Q: What does r²SCAN molecular dynamics give for the recoil ejection of MoF from the surface of ML MoS$_2$:F (F in place of S, 8.6 per nm²) (10.65 eV recoil along the outward surface normal applied to MoF as a unit, bridging ligands included, 3 Mo-S, 2 Mo-F and 2 F-Mo surface bonds, Mo 1.90 Å beneath the topmost atom, 1.40 nm² supercell, T = 0 K, single MD trajectory, fragment taken as the kicked atoms with any ligands carried along, less any that detached)?
A: The KE_⊥ of the departing fragment at 14.28 fs is 7.42 eV, the KE_⊥ of the departing fragment at 31.21 fs is 4.23 eV, the KE_⊥ of the departing fragment at 50.66 fs is 3.72 eV, the KE_⊥ of the departing fragment at 69.76 fs is 3.57 eV, the KE_⊥ of the departing fragment at 89.37 fs is 3.11 eV and the KE_⊥ of the departing fragment at 112.15 fs is 2.37 eV.

Q: What does r²SCAN molecular dynamics give for the recoil ejection of SiI from the surface of H-terminated Si(100)-(2×1) (initially one H per dimer atom) with 1.7 H atoms per nm² replaced by I (kick along the outward normal to the group SiI as a whole, which has 3 Si-Si bonds to the surface and whose Si lies 2.28 Å below the highest atom, 1.18 nm² cell at 0 K, one trajectory after a recoil of 31.24 eV, the departing fragment being the kicked atoms with any ligands that hung on them, less any that have broken away)?
A: The KE_⊥ of the departing fragment at 8.52 fs is 30.27 eV, the KE_⊥ of the departing fragment at 17.23 fs is 28.13 eV, the KE_⊥ of the departing fragment at 26.05 fs is 26.00 eV, the KE_⊥ of the departing fragment at 34.98 fs is 24.59 eV, the KE_⊥ of the departing fragment at 44.05 fs is 23.55 eV and the KE_⊥ of the departing fragment at 53.26 fs is 22.67 eV.

Task: estimate the r²SCAN molecular dynamics result for the recoil ejection of HfF from the surface of amorphous HfO$_2$ initially with 6.7 OH per nm², after 5.0 per nm² of the OH were replaced with F (17.33 eV kick of the HfF group as a whole away from the surface along its normal, attached through 3 Hf-O and 2 Hf-F bonds, Hf 1.91 Å below the topmost atom, 1.19 nm² cell at 0 K, one trajectory, fragment = kicked atoms with any co-departing ligands, minus dropped ones) (remark: a learned potential made the glass).
Answer: KE_⊥ of the departing fragment at 170.8 fs 1.74 eV and KE_⊥ of the departing fragment at 218.8 fs 1.20 eV

Q: What does r²SCAN molecular dynamics give for the recoil ejection of AlF from the surface of rearranged form of amorphous Al2O3 with F, then modified (O replaced by 2 F: 5.4 per nm²) (13.33 eV recoil along the outward surface normal applied to AlF as a unit, bridging ligands included, 1 Al-O, 3 Al-F and 1 F-Al surface bonds, Al 2.14 Å beneath the topmost atom, 1.11 nm² supercell, T = 0 K, single MD trajectory, fragment taken as the kicked atoms with any ligands carried along, less any that detached) (remark: a learned potential made the glass)?
A: The KE_⊥ of the departing fragment at 7.3 fs is 11.27 eV, the KE_⊥ of the departing fragment at 14.97 fs is 8.61 eV, the KE_⊥ of the departing fragment at 24.33 fs is 6.07 eV, the KE_⊥ of the departing fragment at 35.51 fs is 3.58 eV, the KE_⊥ of the departing fragment at 50.03 fs is 1.83 eV and the KE_⊥ of the departing fragment at 70.38 fs is 1.28 eV.

Q: What does r²SCAN molecular dynamics give for the recoil ejection of Cu from the surface of pristine Cu(111) after an uptake of 1.5 H atoms nm⁻² (kick along the outward normal to the Cu atom, which has 9 Cu-Cu and 1 Cu-H bonds to the surface and lies 0.96 Å below the highest atom, 0.66 nm² cell at 0 K, one trajectory after a recoil of 4.851 eV, the departing fragment being the kicked atoms with any ligands that hung on them, less any that have broken away)?
A: The KE_⊥ of the departing fragment at 145.99 fs is 0.47 eV and the KE_⊥ of the departing fragment at 192.19 fs is 0.29 eV.

Task: estimate the r²SCAN molecular dynamics result for the recoil ejection of TiO from the surface of (100) surface of TiN, bare before 11.2 N per nm² were replaced by O (kick along the outward normal to the group TiO as a whole with ligands that it shared with its neighbours, which has 4 Ti-O and 3 O-Ti bonds to the surface and whose Ti lies 0.88 Å below the highest atom, 0.71 nm² cell at 0 K, one trajectory after a recoil of 7.328 eV, the departing fragment being the kicked atoms with any ligands that hung on them, less any that have broken away).
Answer: KE_⊥ of the departing fragment at 175.71 fs 0.27 eV and KE_⊥ of the departing fragment at 178.51 fs 0.26 eV

Task: estimate the r²SCAN molecular dynamics result for the recoil ejection of MoO from the surface of Mo(110), with half a layer of O in threefold hollows (2×1), then modified (added F: 7.2 per nm²) (kick along the outward normal to the group MoO as a whole with ligands that it shared with its neighbours, which has 10 Mo-Mo, 1 Mo-F, 1 Mo-O and 2 O-Mo bonds to the surface and whose Mo lies 1.42 Å below the highest atom, 1.12 nm² cell at 0 K, one trajectory after a recoil of 15.35 eV, the departing fragment being the kicked atoms with any ligands that hung on them, less any that have broken away).
Answer: KE_⊥ of the departing fragment at 10.19 fs 12.32 eV, KE_⊥ of the departing fragment at 22 fs 8.84 eV, KE_⊥ of the departing fragment at 36.86 fs 7.81 eV, KE_⊥ of the departing fragment at 50.81 fs 6.56 eV, KE_⊥ of the departing fragment at 65.5 fs 4.99 eV and KE_⊥ of the departing fragment at 84.01 fs 3.63 eV

Q: What does r²SCAN molecular dynamics give for the recoil ejection of GaCl from the surface of reconstructed amorphous InGaZnO$_4$ with OH, plus 1.7 HCl per nm² (9.045 eV recoil of GaCl as a whole along the outward surface normal, 3 Ga-O bonds to the surface, Ga 1.71 Å below the highest atom, 1.16 nm² cell, 0 K, single trajectory, departing fragment = kicked atoms plus any ligands still attached, minus any atoms that broke away) (remark: may be off, as the trajectory didn't conserve energy well; a learned potential made the glass)?
A: The KE_⊥ of the departing fragment at 13.3 fs is 7.81 eV, the KE_⊥ of the departing fragment at 26.8 fs is 5.72 eV, the KE_⊥ of the departing fragment at 44.8 fs is 3.29 eV, the KE_⊥ of the departing fragment at 68.8 fs is 1.82 eV, the KE_⊥ of the departing fragment at 100.3 fs is 1.00 eV and the KE_⊥ of the departing fragment at 139.3 fs is 0.83 eV.